Calculated properties

Compound  Case  Functional  Remark  Result
N-terminated ε-TaN(10-11) with an adsorbed layer of CH  in-plane cell area 1.12 nm²  rev-vdW-DF2  not checked against measurements  E_f per adsorbate at 0.9 nm⁻² (average, referenced to CH4(g) and H2(g)) 0.24 eV; E_f per adsorbate at 3.6 nm⁻² (average, referenced to CH4(g) and H2(g)) 0.26 eV; E_f per adsorbate at 4.5 nm⁻² (average, referenced to CH4(g) and H2(g)) 0.66 eV; E_f per adsorbate at 5.4 nm⁻² (average, referenced to CH4(g) and H2(g)) 0.97 eV; E_f per adsorbate at 7.1 nm⁻² (average, referenced to CH4(g) and H2(g)) 1.34 eV; E_f per adsorbate at 8.9 nm⁻² (average, referenced to CH4(g) and H2(g)) 1.58 eV
an adlayer of CHC on Si-terminated CoSi2(111)  1.12 nm² cell  optB88-vdW//rev-vdW-DF2  not checked against measurements  E_f per adsorbate at 0.9 nm⁻² (average, referenced to CH4(g) and H2(g)) 3.26 eV; E_f per adsorbate at 2.7 nm⁻² (average, referenced to CH4(g) and H2(g)) 3.27 eV; E_f per adsorbate at 3.6 nm⁻² (average, referenced to CH4(g) and H2(g)) 3.29 eV; E_f per adsorbate at 4.5 nm⁻² (average, referenced to CH4(g) and H2(g)) 3.39 eV; E_f per adsorbate at 5.4 nm⁻² (average, referenced to CH4(g) and H2(g)) 3.50 eV; E_f per adsorbate at 6.3 nm⁻² (average, referenced to CH4(g) and H2(g)) 3.57 eV
CN* on Al/Co-terminated CoAl(110)  in-plane cell area 0.91 nm²  rev-vdW-DF2  not checked against measurements; may be far too high, as forms that rebuild the surface were set aside  coverage-dependent average formation energy per adsorbate, θ = 12.1 nm⁻², relative to CH4, NH3 and H2 in the gas phase 2.97 eV
CN adlayer on Al-terminated RuAl(100)  in-plane cell area 1.07 nm²  RPBE//rev-vdW-DF2  not checked against measurements  coverage-dependent average formation energy per adsorbate, θ = 0.9 nm⁻², relative to CH4, NH3 and H2 in the gas phase 2.35 eV; coverage-dependent average formation energy per adsorbate, θ = 3.7 nm⁻², relative to CH4, NH3 and H2 in the gas phase 2.45 eV; coverage-dependent average formation energy per adsorbate, θ = 5.6 nm⁻², relative to CH4, NH3 and H2 in the gas phase 2.59 eV; coverage-dependent average formation energy per adsorbate, θ = 7.4 nm⁻², relative to CH4, NH3 and H2 in the gas phase 2.79 eV